Ca3Ag2Zn2P4 [No. 164] by TASK -> mean density of states in a window of roughly ±0.4 eV centred on EF 0.030 states/eV per atom